Simulation summary

Task: estimate the r2SCAN shifted to the HSE06 gap+SOC result for Ba2Cd2O2TeS (space group P3m1).
Answer: theoretical onset above band gap 1.47 eV, onset of direct absorption at 10 per μm 3.38 eV, direct absorption at 589 nm 0.28 per μm and efficiency of an ideal solar cell 0.5 μm thick by direct absorption 8.6 %

Task: estimate the r2SCAN shifted to the HSE06 gap+SOC result for FrLi2Bi (space group Pmmn).
Answer: theoretical onset above band gap 0.27 eV, onset of direct absorption at 10 per μm 1.90 eV, direct absorption at 589 nm 15 per μm and efficiency of an ideal solar cell 0.5 μm thick by direct absorption 3.9 %

Q: What does r2SCAN shifted to the HSE06 gap give for Fr2NbF6 (space group C2/m)?
A: The theoretical onset above band gap is 0.04 eV, the onset of direct absorption at 10 per μm is 8.05 eV, the direct absorption at 589 nm is 0.00 per μm and the efficiency of an ideal solar cell 0.5 μm thick by direct absorption is 2.1 %.

Task: estimate the r2SCAN+rVV10 shifted to the HSE06 gap result for Cs3PrNd2Te6 (space group C2/m) (remark: 4f levels left out).
Answer: theoretical onset above band gap 0.69 eV, onset of direct absorption at 10 per μm 2.69 eV, direct absorption at 589 nm 0.00 per μm and efficiency of an ideal solar cell 0.5 μm thick by direct absorption 7.7 %